La2Sn3SiSb2 (space group Fmmm) by HSE -> computed band gap 0.0 eV
BiSb3S4Te2 (space group Cm), +2% uniaxial strain along [010] by r2SCAN+D3(BJ)-ATM+SOC -> computed band gap 0.3 eV